Calculated properties

Q: What does RPBE ΔSCF on r2SCAN+rVV10 geometries give for a surface W atom (bonded to H and 10 W; level with the adsorbate-free surface's top heavy atom; one of 3 alike) beside reacted SiH2 (split into Si (on W) and 2 × H (on W)) on pristine tungsten (110) substrate (coverage 0.88 per nm²) (remark: its lab check passed, but had no case like this; other products may be lower)?
A: The W 4f7/2 binding energy (referenced to the Fermi level, calibrated to one measured line) is 31.18 eV and the W 4f7/2 CLS relative to the substrate component is -0.21 eV.